* Sc5Sb4Bi in Immm: WC density of states within about 0.4 eV of the Fermi energy 0.218 states/eV per atom
* SrCa8Pd6 in R-3: DFT (LDA) density of states within about 0.4 eV of the Fermi energy 0.460 states/eV per atom
* Zr3PdCu2Al3 in P-62m, Au-for-Cu substitution (Au_Cu), 1 out of 12: DFT-PBEsol density of states within about 0.4 eV of the Fermi energy 0.557 states/eV per atom
* TiVCrMn in F-43m, neutral Cr antisite on the vanadium site (Cr_V), calculated in a cell of 32 atoms: DFT-r2SCAN density of states within about 0.4 eV of the Fermi energy 1.151 states/eV per atom